DFT results

We ran r2SCAN on r2SCAN+rVV10 geometries on an O atom (in C5O5W; bonded to C; O-C 1.15 Å) of the adsorbed product of the step W(CO)6 → W(CO)5* + CO on hydroxylated monoclinic HfO2(-111), with 2.3 terminal OH and 2.3 bridging OH per nm² (coverage 0.76 per nm²) (remark: the product may have lower forms) and found that its ground-state QTAIM charge of O is -1.15 e, its final-state partial charge on O from Bader analysis, including the charge of the core hole is -0.68 e and its Bader electrons gained by the adsorbate upon core-hole creation (overestimates the charge transfer) is 0.15.